When the band of the Si-H stretch of SiH bonded to three Si (2 modes per cell) at the reacting site after the step Cl* + H* → HCl(g) (at two bonded surface atoms (Ge-Cl and Ge-H)) on otherwise hydrogen-terminated Si(110) surface (1.3 nm² supercell) is calculated with PBEsol (remark: the product may have lower forms), the mean length of the stretching bonds is 1.510 Å.